Calculations on KAlF4 (P4/mbm) with DFT-HSE06 yield an electronic permittivity of 1.91, a refractive index of 1.38, a birefringence of 0.010, a reflectance below the gap of 0.026 and an electronic polarisability of 4.32 Å³ per formula unit.

With DFT-r2SCAN, we obtain for Ba2CaWO6 (I4/m) (at 300 K) a lattice thermal conductivity within one 100 nm grain (a) of 1.4 W/(m K), a lattice thermal conductivity within one 100 nm grain (b) of 1.4 W/(m K) and a lattice thermal conductivity within one 100 nm grain (c) of 1.4 W/(m K).